Calculated properties

Compound, Symmetry, Method, Remark, Mixing energy relative to SiAsS and SnAsS in the P-1 structure [meV/atom]
triclinic SnSiAs2S2, No. 1, HSE06+D3, doubtful: the cell and its end members may not have kept one structure, 4.454